Simulation summary

| Crystal | Space group | Functional | Bulk modulus [GPa] |
|---|---|---|---|
| CoAlF6 | Fm-3m | DFT-PBE | 95 |
| HfGeS | P4/nmm | DFT (r2SCAN) | 133 |